Computed values

formula & system & method & remark & log10 of the rate of crossing the barrier in s⁻¹ (from the gas at 1 Torr, per free site, 25 °C) & log10 of the rate of crossing the barrier in s⁻¹ (from the gas at 1 Torr, per free site, 250 °C) & log10 of the rate of crossing the barrier in s⁻¹ (from the gas at 1 Torr, per free site, 600 °C) & log10 of the rate constant of crossing the barrier in s⁻¹ (from the adsorbed state, 25 °C) & log10 of the rate constant of crossing the barrier in s⁻¹ (from the adsorbed state, 250 °C) \\
\hline
(2×1)-reconstructed Si(100) surface with each dimer atom capped by a single Cl & etch step (*Si)2SiCl2 + HF(g) → (*Si)SiCl2F + *SiH (HF breaking the Si-Si back bond; once the site has reacted with 1 Cl2), supercell cross-section 1.18 nm² & transition-state theory on r²SCAN+rVV10 & this method missed its lab check on barriers; includes the strain of a crowded layer & -13.0 & -6.4 & -2.8 & -7.2 & 0.6 \\